First-principles data

| crystal | case | functional | remark | result |
|---|---|---|---|---|
| cyclic CH(Si)CHCHCHCH adsorbed on the Si-terminated (10$\bar{1}$1) surface of hexagonal MoSi$_2$ | - | optB88-vdW//rev-vdW-DF2 | the same calculation in rev-vdW-DF2 missed its lab check | formation energy referenced to gas-phase SiH$_4$, CH$_4$ and H$_2$ 4.30 eV |
| adsorbed AlH(CH$_3$) on the aluminum-terminated (001) surface of θ-phase CuAl$_2$ already carrying 6.8 CH$_3$ per square nanometer | slab area 1.46 × 10⁻¹⁴ cm² per cell | r²SCAN+rVV10//rev-vdW-DF2 | the same calculation in rev-vdW-DF2 missed its lab check on clean surfaces; the surface itself rearranges; the layer rearranges into a higher form than its reference, and a lower one may exist | ΔE$_f$ vs. Al(s) and CH$_4$(g) 0.39 eV; weakening of adsorption relative to the clean surface (positive if weaker) 0.36 eV |
| OH adsorbed on Mo(110) already carrying 5.3 Br adatoms per square nanometre | slab area 1.12 × 10⁻¹⁴ cm² per cell | rev-vdW-DF2 | this method missed its lab check on clean surfaces | energy of formation from H$_2$O(g) and H$_2$(g) -1.04 eV; weakening of adsorption relative to the clean surface (positive if weaker) 0.37 eV |
| W adatom on the bcc W(310) surface | larger simulation cell, 156 sites, ideal bulk termination | DFT-r2SCAN | not checked against measurements | formation energy E$_f$, bulk reference 0.29 eV |
| cyclo-CH$_2$CHCHCHCHCH adsorption structure on Ni(111) | - | optB88-vdW//rev-vdW-DF2 | the same calculation in rev-vdW-DF2 missed its lab check | energy of formation from CH$_4$(g) and H$_2$(g) 4.81 eV |
| [Rh(cyclo-CCHCHCHCH)(C$_2$H$_4$)$_2$] adsorbed on the (211) surface of rhodium | - | RPBE//rev-vdW-DF2 | the same calculation in rev-vdW-DF2 missed its lab check | formation energy E$_f$ with respect to solid rhodium and gaseous CH$_4$ and H$_2$ 10.09 eV |
| RuCl2(CO) adsorbed on Ru(0001) | - | r²SCAN+rVV10//rev-vdW-DF2 | the same calculation in rev-vdW-DF2 missed its lab check; some starts fell apart, so it may be short-lived | ΔE$_f$ (vs. Ru(s), CH$_4$(g), H$_2$O(g), HCl(g), H$_2$(g)) -0.71 eV |
| near-interface oxygen vacancy in a-HfO$_2$/a-Al$_2$O$_3$ | a-HfO$_2$, 3.0 Å from interface 2, 2-Hf-bonded site, E$_F$ at a-HfO$_2$ VBM, chemical potential from the O$_2$ molecule | DFT-HSE06 | one site in one model; a lower structure may be missing; not checked against measurements | formation energy, charge state +2 -1.34 eV |
| N occupying the oxygen site in a-In$_2$O$_3$ | O site originally coordinated by three In at 2.09, 2.10 and 2.17 Å, Fermi level at the CBM, relative to ½N$_2$ and ½O$_2$ | DFT-r2SCAN | a learned potential made the glass; not checked against measurements, and a related check on crystals missed; one site in one model | formation energy of the defect in the +1 charge state 5.36 eV |
| PF$_2$ adsorbate on IrSi(011) with Si termination, indexed with axes b < a < c | - | r²SCAN+rVV10//rev-vdW-DF2 | the same calculation in rev-vdW-DF2 missed its lab check | formation energy referenced to gas-phase HF, PH$_3$ and H$_2$ -2.52 eV |
| SiF on MnP-type RhSi(011), Si-terminated, in the b < a < c axis setting | - | RPBE//rev-vdW-DF2 | the same calculation in rev-vdW-DF2 missed its lab check | formation energy referenced to gas-phase HF, SiH$_4$ and H$_2$ -1.48 eV |
| Mo(N(CH$_3$)$_2$)3/Mo$_5$Si$_3$(110) (Si-terminated) | - | RPBE//rev-vdW-DF2 | the same calculation in rev-vdW-DF2 missed its lab check | formation energy w.r.t. Mo(s) + CH$_4$(g) + NH$_3$(g) + H$_2$(g) 8.29 eV |
| F interstitial in amorphous InGaZnO$_4$ (cooling rate 3 K/ps) | fluoride when the charge is -1, with F bonds of 2.01 Å to Zn, 2.10 Å to In and 2.44 Å to a second Zn, Fermi level at the CB minimum, μ_F taken from ½F$_2$ | HSE06 (relaxed in HSE06) | a learned potential made the glass; not checked against measurements; one site in one model | formation energy of the defect in the -1 charge state -3.14 eV |
| single Cl-for-O substitution in an amorphous oxide with cation composition In:Ga:Zn = 4:2:3 | O site originally coordinated by three In at 2.07, 2.10 and 2.17 Å, Fermi level at the CBM, relative to ½Cl$_2$ and ½O$_2$ | DD-PBE0 | a learned potential made the glass; not checked against measurements; one site in one model | formation energy of the defect in the +1 charge state 1.46 eV |
| self-trapped holes (a peroxide at charge +2) in amorphous Ga-Zn oxide (Ga:Zn = 5:1) | on atoms within a few Å of an O site at the top of the valence band, originally bonded to Ga at 1.88 Å, Ga at 1.91 Å, Zn at 1.92 Å, Fermi level at the conduction band minimum, against the perfect film | DFT-HSE06 | a learned potential made the glass; not checked against measurements, and a related check on crystals missed; one site in one model | formation energy of the defect in the +2 charge state 5.19 eV |
| adsorbed CCCC on Al/Ir-terminated IrAl(110) | - | r²SCAN+rVV10//rev-vdW-DF2 | the same calculation in rev-vdW-DF2 missed its lab check | energy of formation from CH$_4$(g) and H$_2$(g) 8.22 eV |
| SiH$_3$SiHSiH$_3$ adsorbed on C54-TiSi$_2$(111) with Si termination | - | RPBE//rev-vdW-DF2 | the same calculation in rev-vdW-DF2 missed its lab check | energy of formation from SiH$_4$(g) and H$_2$(g) 0.26 eV |
| V_O+2H complex in a-InGaZnO (In:Ga:Zn = 4:1:1) | mean over sites, E$_F$ = E$_c$, versus ½O$_2$ and ½H$_2$ | DFT-r2SCAN | a learned potential made the glass; not checked against measurements | formation energy of the defect in the +2 charge state 1.88 eV; formation energy of the defect in the 0 charge state 4.07 eV |
| Ir(C2H4)2Cp adsorbed on Ir(111) | - | r²SCAN+rVV10//rev-vdW-DF2 | the same calculation in rev-vdW-DF2 missed its lab check | formation energy (against Ir(C2H4)2Cp(g)) -1.40 eV; formation energy E$_f$ with respect to solid iridium and gaseous CH$_4$ and H$_2$ 10.54 eV |
| single F-for-O substitution in an amorphous oxide with cation composition In:Ga:Zn = 10:1:1 | O site originally coordinated by Zn (2.03 Å) and three In (2.13, 2.16, 2.37 Å), E$_F$ at the CBM, referenced to ½F$_2$ and ½O$_2$ | DFT-r2SCAN | a learned potential made the glass; not checked against measurements; one site in one model | formation energy of the defect in the +1 charge state -1.47 eV |
| interstitial O in amorphous In-Zn oxide (In:Zn = 1:3) | at a site where it rests at charge 0 as a peroxide ion, with O bonded to Zn at 1.94 Å, Zn at 2.08 Å, Zn at 2.15 Å, and O bonded to Zn at 1.99 Å, Zn at 2.14 Å, Zn at 2.29 Å, Fermi level at the conduction band minimum, against ½O2 | DFT-r2SCAN | a learned potential made the glass; not checked against measurements, and a related check on crystals missed; one site in one model; includes a lasting rearrangement of the glass | formation energy of the defect in the -2 charge state -0.11 eV |
| single N-for-O substitution in an amorphous oxide with cation composition In:Ga:Zn = 2:1:2 | O site originally coordinated by two Zn (2.03, 2.08 Å) and two In (2.11, 2.25 Å), Fermi level at the CBM, relative to ½N$_2$ and ½O$_2$ | DFT-r2SCAN | a learned potential made the glass; not checked against measurements, and a related check on crystals missed; a single hole may be bound too weakly; one site in one model | formation energy of the defect in the 0 charge state 4.58 eV |
| interstitial O in amorphous Ga-Zn oxide (Ga:Zn = 2:1) | at a site where it rests at charge 0 as a peroxide ion, with O bonded to Ga at 1.90 Å, Zn at 2.15 Å, Zn at 2.31 Å, and O bonded to Zn at 2.01 Å, Zn at 2.04 Å, Fermi level at the conduction band minimum, against ½O2 | DD-PBE0 | a learned potential made the glass; not checked against measurements, and a related check on crystals missed; a single hole may be bound too weakly; one site in one model | formation energy of the defect in the -1 charge state -1.03 eV |
| CH$_3$NCH surface species on a NiSi$_2$(111) slab with silicon termination | - | RPBE//rev-vdW-DF2 | the same calculation in rev-vdW-DF2 missed its lab check | formation energy referenced to gas-phase CH$_4$, NH$_3$ and H$_2$ 3.32 eV |
| SiCl$_2$OCH(CH$_2$N(CH$_3$)$_2$)(CH$_3$) adsorbed on the Ni termination of δ-Ni$_2$Si(100) (unit cell with b < a < c) | - | RPBE//rev-vdW-DF2 | the same calculation in rev-vdW-DF2 missed its lab check | formation energy (against CH4(g), NH3(g), H2O(g), SiH4(g), HCl(g) and H2(g)) 2.82 eV |
| AlH(N(CH$_3$)$_3$) on the Al-terminated Al$_3$Ta(110) surface | - | optB88-vdW//rev-vdW-DF2 | the same calculation in rev-vdW-DF2 missed its lab check | formation energy w.r.t. Al(s) + CH$_4$(g) + NH$_3$(g) + H$_2$(g) 1.75 eV |
| CH$_3$C surface species on an Al$_3$Ti(110) slab with aluminum termination | - | rev-vdW-DF2 | this method missed its lab check | energy of formation from CH$_4$(g) and H$_2$(g) 1.90 eV |
| Ru(tmm)(CO) adsorbed on Ru/Si-terminated CsCl-type RuSi(110) | tmm: trimethylenemethane | r²SCAN+rVV10//rev-vdW-DF2 | the same calculation in rev-vdW-DF2 missed its lab check | formation energy w.r.t. Ru(s) + CH$_4$(g) + H$_2$O(g) + H$_2$(g) 5.64 eV |
| Ti(CH3CH(CH3)O)3 adsorbed on N/Ti-terminated TiN(100) | - | RPBE//rev-vdW-DF2 | the same calculation in rev-vdW-DF2 missed its lab check | formation energy w.r.t. Ti(s) + CH$_4$(g) + H$_2$O(g) + H$_2$(g) 4.65 eV |
| cyclo[CH2CH2CH2CH2CH] adsorbed on Mo/N-terminated β-Mo2N(001) | - | RPBE//rev-vdW-DF2 | the same calculation in rev-vdW-DF2 missed its lab check | energy of formation from CH$_4$(g) and H$_2$(g) 4.92 eV |
| fluorine interstitial defect in a-In-Ga-O, In/Ga = 1/5 | site where it relaxes to a fluoride ion in charge state -1, F coordinated to two Ga atoms at 1.93 and 1.99 Å, E$_F$ at the CBM, relative to ½F$_2$ | HSE06 (relaxed in HSE06) | a learned potential made the glass; not checked against measurements; one site in one model | formation energy of the defect in the -1 charge state -3.56 eV |
| SiH$_3$* on Cu(111) | - | r²SCAN+rVV10//rev-vdW-DF2 | the same calculation in rev-vdW-DF2 missed its lab check | energy of formation from SiH$_4$(g) and H$_2$(g) -0.80 eV |